Computed values

intermetallic SrRuRh2Ga4 [R-3m] was studied in DFT (r2SCAN), where its interband contribution to ε2 at 0.5 eV equals 23, its interband contribution to ε2 at 0.75 eV equals 35, its interband contribution to ε2 at 1 eV equals 21, its interband contribution to ε2 at 1.25 eV equals 24, its interband contribution to ε2 at 1.5 eV equals 20 and its interband contribution to ε2 at 2 eV equals 19.

Within r2SCAN+rVV10, the bismuth indium telluride Bi2In2Te5 [P-3m1] is found to have an unscreened Drude plasma energy of 3.19 eV, a smallest principal value of unscreened ħω_p of 2.77 eV, a ħω of the lowest plasmon of 15.44 eV, a fraction of incident sunlight absorbed by an opaque specimen of 39 %, a luminous transmittance of a 10 nm thick film of 14 % and a width of the hyperbolic frequency range of 0.00 eV.

Within DFT (r2SCAN), intermetallic SrPt3Al2 [P6/mmm] is found to have a principal EFG component Vzz at the Sr site of 2.74 ×10²¹ V/m², an asymmetry parameter of the electric field gradient at Sr of 0.00, a modulus of the strontium nuclear quadrupole coupling e²Qq/h of 20.2 MHz, a highest zero-field quadrupole resonance frequency of the Sr nuclei of 3.37 MHz, a principal EFG component Vzz at the Al site of -2.23 ×10²¹ V/m² and an asymmetry parameter of the electric field gradient at Al of 0.00.

Within DFT (r2SCAN), HoErO2Se [P21/m] is found to have an electron band mass of 0.77 m_0.

Ca4MgAl2Si3O14 [P1] was studied in DFT (r2SCAN), where its density of states effective mass for electrons equals 0.48 m_0, its effective density of states in the conduction band at 300 K equals 8.5e+18 per cm³, its energy separation between the two lowest conduction bands equals 1.52 eV, its effective mass of a hole (m*h) equals 5.5 m_0, its hole DOS mass mdh equals 9.2 m_0 and its valence-band effective DOS at 300 K equals 7e+20 per cm³.

Within r2SCAN+rVV10 shifted to the HSE06 gap, the lithium thorium tin chloride Li2ThSnCl8 [P-1] is found to have an index of refraction at 589 nm along a principal axis tilted 31° from b of 1.82, a real part of the refractive index at 589 nm with the electric field 38° off the a axis of 1.90 and a refractive index at 7° from [001] at a wavelength of 589 nm of 1.94.

the rubidium potassium scandium sulfide RbKSc2S4 [P-6m2] was studied in hybrid DFT (HSE06), where its theoretical Eg (direct) equals 3.71 eV and its theoretical electronic band gap Eg with SOC included equals 2.81 eV.

Within hybrid DFT (HSE06), the lithium cerium manganese sulfide LiCe2MnS5 [Cmc21] is found to have a theoretical energy gap of 0.83 eV.